{"compound": "Al3 As2 Ga2 P3", "space_group": "Imm2, No. 44", "method": "DFT (PBEsol)", "remark": "doubtful", "me* [m₀]": 0.36}